First-principles data

According to MN15-L, Ti2V2C3 [R3m, No. 160] has a density of states within about 0.2 eV of the Fermi energy of 0.400 states/eV per atom.
At the r2SCAN+rVV10 level, PbSn5Te6 [C2/m] (remark: doubtful: the gap is so narrow that the bands may be inverted) shows a hole effective mass (harmonic mean over directions) of 0.037 m_0.
At the WC level, Ni2InSn2 [P3m1] shows a density of states within about 0.2 eV of the Fermi energy of 0.528 states/eV per atom.
At the HSE level, Mg4Pt2GaSn [P-6m2, No. 187] (+1% uniaxial strain along [1-100]) shows a density of states within about 0.2 eV of the Fermi energy of 0.145 states/eV per atom.
According to HSE06+D3(BJ), C2As2F12N2Te4 [P2_1/c, No. 14] (at 2 GPa) has a cell volume per atom of 17 Å³ per atom.
According to GGA-PBEsol, Sc3GaAl4N8 [Cm, No. 8] (-1% biaxial strain in the (010) plane) (remark: doubtful) has a hole effective mass (harmonic mean over directions) of 4.034 m_0.
According to r2SCAN+D4, C18H10Cl2O2Se2 [P2_1/c, No. 14] has an electron effective mass m* of 2.15 m_0.
According to r²SCAN, LaFe2Si [P6_3/mmc, No. 194] has a net magnetization of 0.8 μB per atom.
According to LDA, Sn2Ge2SeTe3 [Cmmm, No. 65] (remark: doubtful: it includes the strain energy of another functional's geometry) has a formation energy per atom of -0.2 eV per atom.
At the r²SCAN level, In2Cu3SnSb3 [Cm, No. 8] (-3% uniaxial strain along [010]) (remark: doubtful: the k-mesh, or the interpolation on it, may be too coarse) shows an energy difference ΔE with respect to the unstrained lattice of -0.186 meV atom⁻¹ and a σ (uniaxial, tension positive) of -0.261 GPa.
According to r²SCAN, chalcopyrite ZnSiP2 (+0.8% biaxial strain in the (001) plane) has an electron effective mass m* of 0.36 m_0. Measurements on unstrained ZnSiP2 (I-42d) find an electron mass of 0.11 m_e (300 K, Hall effect).
According to CHGNet 0.3.0+D3(BJ) (machine-learned potential), C7H4Cl2O [P2_1, No. 4] (remark: without LO-TO splitting) has a maximum zone-center phonon frequency (no LO-TO splitting) of 3234 cm^-1.